Crystal	Symmetry	experiment	Functional	Result
trigonal rubidium thulium double tungstate	P-3m1	-	HSE06 hybrid DFT	theoretical density 5.14 g/cm^3; E_hull (compound itself excluded from the hull) -14 meV/atom
orthorhombic Al6ZnCu6	Immm	-	r2SCAN meta-GGA	theoretical density 5.65 g/cm^3; E_hull (compound itself excluded from the hull) 95 meV/atom; cohesive energy E_c 3.70 eV atom⁻¹; total density of states (TDOS) at E_F 0.33 per eV per atom
W2O4(PO4)	P212121	-	r2SCAN meta-GGA	theoretical density 5.71 g/cm^3; E_hull (compound itself excluded from the hull) -3 meV/atom; cohesive energy E_c 6.17 eV atom⁻¹; total density of states (TDOS) at E_F 0.22 per eV per atom
kravtsovite (Ag2PdS)	-	-	r2SCAN meta-GGA	theoretical density 8.46 g/cm^3; E_hull (compound itself excluded from the hull) 38 meV/atom; cohesive energy E_c 3.39 eV atom⁻¹; total density of states (TDOS) at E_F 0.10 per eV per atom
monoclinic YCCl	C2/m	-	rev-vdW-DF2	theoretical density 3.86 g/cm^3; E_hull (compound itself excluded from the hull) 17 meV/atom; total density of states (TDOS) at E_F 0.27 per eV per atom
orthorhombic scandium oxyiodide	Pmmn	-	r2SCAN+rVV10	theoretical density 4.52 g/cm^3; E_hull (compound itself excluded from the hull) 26 meV/atom; cohesive energy E_c 5.63 eV atom⁻¹
Pd2TiIn	Fm-3m	-	r2SCAN+rVV10	theoretical density 9.62 g/cm^3; E_hull (compound itself excluded from the hull) -29 meV/atom; cohesive energy E_c 4.74 eV atom⁻¹; total density of states (TDOS) at E_F 0.83 per eV per atom
rhombohedral Sc2S	R-3m	-	r2SCAN meta-GGA	theoretical density 3.28 g/cm^3; E_hull (compound itself excluded from the hull) 47 meV/atom; cohesive energy E_c 5.04 eV atom⁻¹; total density of states (TDOS) at E_F 0.71 per eV per atom
cubic ZnIrZr2	Fm-3m	-	r2SCAN meta-GGA	theoretical density 10.07 g/cm^3; E_hull (compound itself excluded from the hull) 133 meV/atom; cohesive energy E_c 5.55 eV atom⁻¹; total density of states (TDOS) at E_F 0.86 per eV per atom
monoclinic WTlCl6	Cm	-	r2SCAN meta-GGA	theoretical density 4.17 g/cm^3; E_hull (compound itself excluded from the hull) 9 meV/atom; cohesive energy E_c 3.35 eV atom⁻¹
Hf2Be17	R-3m	density = 4.78 g/cm³ (rhombohedral, X-ray density)	r2SCAN meta-GGA	theoretical density 4.83 g/cm^3; E_hull (compound itself excluded from the hull) -35 meV/atom; cohesive energy E_c 4.31 eV atom⁻¹; total density of states (TDOS) at E_F 0.16 per eV per atom
triclinic VZr15O32	P1	-	r2SCAN meta-GGA	theoretical density 5.72 g/cm^3; E_hull (compound itself excluded from the hull) 19 meV/atom; cohesive energy E_c 7.42 eV atom⁻¹